Calculated properties

Q: What does GGA-PBEsol give for a neutral vanadium-on-nickel antisite in orthorhombic Na2NiVF7 (sodium nickel vanadium fluoride) (Imma) (44-atom supercell, elemental reference states) (remark: not the ground state; doubtful: two programs disagree under PBEsol)?
A: The formation energy E_f is -3.02 eV.

Q: What does GGA-PBEsol give for a neutral Na(K) center (next to 4 As, 3 K, 3 Na and 1 Rb) in trigonal RbK3Na2As2 (rubidium potassium sodium arsenide) (P3m1) (32-atom supercell, elemental reference states)?
A: The formation energy E_f is 0.07 eV.

Task: estimate the AM05 result for a neutral Al vacancy (site 1 of 2) in Ga4Al2PAs5 (Pm) (24-atom cell, from the pure elements) (remark: doubtful: it includes the strain energy of another functional's geometry).
Answer: formation energy E_f 3.51 eV

Q: What does r²SCAN+rVV10 give for a neutral Ge vacancy in SrCoRuGe2 (I-4m2) (25-atom cell, from the pure elements)?
A: The formation energy E_f is 3.23 eV.

Task: estimate the r²SCAN+D3(BJ) result for a neutral Vac(O) center in monoclinic TaOCl2Br (C2/m) (30-atom supercell, elemental reference states).
Answer: formation energy E_f 6.38 eV

Q: What does optB86b-vdW give for a neutral Bi(Ac) center in monoclinic Na2AcBiSe4 (sodium actinium bismuth selenide) (P2/m) (32-atom supercell, elemental reference states) (remark: doubtful: it includes the strain energy of another functional's geometry)?
A: The formation energy E_f is 3.98 eV.

Task: estimate the HSE result for a neutral Vac(N) center (site 2 of 3) in orthorhombic ordered Zr0.125Ti0.875N (Cmmm) (32-atom supercell, elemental reference states) (remark: doubtful: it includes the strain energy of another functional's geometry).
Answer: formation energy E_f 2.71 eV

Task: estimate the mBEEF result for a neutral Vac(Hf) center in cubic intermetallic HfMn4Al (F-43m) (24-atom supercell, elemental reference states) (remark: doubtful: it includes the strain energy of another functional's geometry).
Answer: formation energy E_f 4.36 eV

Task: estimate the GGA-PBEsol result for a neutral Vac(Ti) center in hexagonal TiIrGe (titanium iridium germanide) (P-6m2) (36-atom supercell, elemental reference states).
Answer: formation energy E_f 3.18 eV

Q: What does r²SCAN give for a neutral Co(Ir) center in cubic intermetallic ZrIrCo4 (F-43m) (24-atom supercell, elemental reference states)?
A: The formation energy E_f is 0.97 eV.

Q: What does GGA-PBEsol give for a neutral Al vacancy (next to 9 Al and 3 Ga) in Ga2Al3 (R-3m) (65-atom cell, Al-rich) (remark: doubtful)?
A: The formation energy E_f is 0.53 eV.

Task: estimate the DFT-LDA result for a neutral Ga(Sb) center in tetragonal GaB4P4Sb (I-4) (40-atom supercell, elemental reference states) (remark: doubtful: it includes the strain energy of another functional's geometry).
Answer: formation energy E_f 1.72 eV

Q: What does GGA-PBEsol give for a neutral H(i) center in monoclinic Cd3Mg2S3Te2 (Cm) (30-atom supercell, elemental reference states)?
A: The formation energy E_f is 0.84 eV.

Q: What does HSE give for a neutral O vacancy (site 1 of 2) in Mg2PtGaO6 (R3) (40-atom cell, from the pure elements) (remark: doubtful: it includes the strain energy of another functional's geometry)?
A: The formation energy E_f is 0.87 eV.

Q: What does r²SCAN give for a neutral Ta vacancy (next to 3 Al, 12 Mn and 1 Ta) in Ta2CrMn8Al (P3m1) (36-atom cell, from the pure elements) (remark: doubtful)?
A: The formation energy E_f is 3.11 eV.

Task: estimate the r²SCAN+SOC result for a neutral Vac(Pt) center in cubic intermetallic CaLaPt4 (F-43m) (24-atom supercell, elemental reference states).
Answer: formation energy E_f 2.49 eV

Q: What does GGA-PBEsol give for a neutral Cr-on-Pt antisite (next to 4 Hf and 8 Pt) in HfCrPt6 (P4/mmm) (32-atom cell, from the pure elements)?
A: The formation energy E_f is 1.45 eV.

Q: What does GGA-PBEsol give for a neutral O(i) center in perovskite ZrLaNO2 (40-atom supercell, elemental reference states)?
A: The formation energy E_f is -1.25 eV.

Q: What does TM give for a neutral Hg-on-S antisite in Cd2HgSTe2 (I-4m2) (30-atom cell, from the pure elements) (remark: doubtful: it includes the strain energy of another functional's geometry)?
A: The formation energy E_f is 3.05 eV.

Task: estimate the GGA-PBEsol result for a neutral Vac(Se) center (4-fold site) in monoclinic Tl2Cu2HfSe4 (thallium copper hafnium selenide) (C2/m) (27-atom supercell, elemental reference states).
Answer: formation energy E_f 2.25 eV

Q: What does vdW-DF-cx give for a neutral Vac(As) center (site 1 of 2) in rhombohedral Al7P5As2 (R3m) (56-atom supercell, elemental reference states) (remark: doubtful: it includes the strain energy of another functional's geometry)?
A: The formation energy E_f is 3.57 eV.

Task: estimate the r²SCAN result for a neutral Mg(Be) center in tetragonal BeMgSi2As4 (I-4) (64-atom supercell, elemental reference states).
Answer: formation energy E_f -0.59 eV

Task: estimate the r²SCAN result for a neutral Cd(i) center in orthorhombic Cd2OS (Pnma) (32-atom supercell, elemental reference states).
Answer: formation energy E_f 1.91 eV

Task: estimate the SOGGA result for a neutral Vac(Al) center (site 2 of 5) in monoclinic Ga2Al5As7 (gallium aluminum arsenide) (Cm) (42-atom supercell, elemental reference states) (remark: doubtful: it includes the strain energy of another functional's geometry).
Answer: formation energy E_f 3.93 eV